With HSE06 on r2SCAN geometries, we obtain for Si (Fd-3m) doped with 1.56 at.% substitutional Al (7.7×10²⁰ cm⁻³) (periodic array of neutral dopants, at the undoped r2SCAN lattice, no spin-orbit coupling) (remark: not checked against measurements) a free-hole count per dopant of 1 and a theoretical band gap of the pristine host of 1.142 eV.
With RPBE, we obtain for Ga at the Ti position in C54-titanium disilicide (remark: not checked against measurements) a minimum principal component of the elastic dipole tensor (positive = expansive) of -0.1 eV, an intermediate eigenvalue of the elastic dipole tensor (positive for lattice expansion) of 3.7 eV and a largest eigenvalue of the defect force-dipole tensor (positive when the defect expands the lattice) of 7.1 eV.
With r2SCAN with half a core hole, we obtain for an O atom (neighbours Zn at 1.86 Å (which has 3 O), In at 2.19 Å (5 O), In at 2.28 Å (5 O), In at 2.47 Å (6 O); 3.86 Å from the defect) at an O vacancy (charge 0; the missing O was bonded to 3 In and 1 Ga; nearest metals In at 1.5 Å, In at 1.9 Å, Ga at 2.4 Å, In at 2.8 Å and Zn at 3.2 Å) in In-Ga-Zn oxide (amorphous, 2:1:1 metal atomic ratio) (1 eV broadening, energy scale calibrated to ZnO's measured peak) (remark: such values missed their lab check; a learned potential made the glass; includes a lasting rearrangement of the glass) an O K-edge onset energy (σ = 0.25 Mb) of 531.37 eV, a centroid energy of the O K-edge absorption spectrum between 528 and 548 eV of 538.15 eV, an O K-edge XAS peak position (1st of 2 peaks) of 533.7 eV and an energy position of oxygen K-edge XANES peak 2 of 2 of 536.3 eV.
Calculations on an O atom (bonded to 1 In and 2 Ga; 2.90 Å from the defect) at an O vacancy holding two H (charge +2; as one H on metal and a hydroxyl; the missing O was bonded to 2 In and 1 Ga; nearest metals Ga at 1.8 Å, In at 2.1 Å, In at 3.0 Å, Ga at 3.7 Å and Ga at 3.7 Å) in InGaZnO$_4$ in the amorphous phase with r2SCAN (remark: such values missed their lab check; a learned potential made the glass) yield a C_Q (e²qQ/h) of ¹⁷O of 4.44 MHz and an asymmetry parameter η of the electric field gradient tensor of 0.19.
Calculations on the gas-phase ligand exchange GeCl4 + AlI3 → GeCl3I + AlClI2 with PBE0-D3(BJ)//ωB97X-D3(BJ) (remark: not checked against measurements) yield an enthalpy of reaction at 298 K of -16.8 kJ mol⁻¹.
With r2SCAN, we obtain for the N-for-O substitution in amorphous In-Zn oxide with 1 In to every 3 Zn (at an O site originally bonded to Zn at 2.02 Å, In at 2.11 Å, In at 2.11 Å, In at 2.45 Å) (remark: a learned potential made the glass; not checked against measurements, and a related check on crystals missed; a single hole may be bound too weakly; one site in one model) a trap depth E$_c$ − E$_t$ (1+/0) of 0.51 eV, a trap depth E$_c$ − E$_t$ (0/1−) of 0.13 eV, a trap level E$_t$ − E$_v$ (1+/0) of 0.44 eV and a trap level E$_t$ − E$_v$ (0/1−) of 0.82 eV.
Calculations on the Langmuir–Hinshelwood step NH$_3$* + O* → NH$_2$* + OH* on the (0001) surface of Ru precovered with 11.8 O per nm² (1.02 nm² cell) with r2SCAN+rVV10//rev-vdW-DF2 (remark: not checked against measurements) yield a surface reaction energy ΔE, each adsorbate in its own cell of 0.93 eV.
Calculations on a regular Si-N bond near the interface of nitrided SiO2 on 4H-SiC(11-20) (0.8 Å into the 4H-SiC from interface 1, total charge 0, reaction: among the atoms of Si-N + H2O, a step that breaks Si-O and O-H and forms Si-O, Si-O and N-H) with RPBE (remark: one path at one site in one model; not checked against measurements) yield a reaction energy, ΔE of 0.63 eV.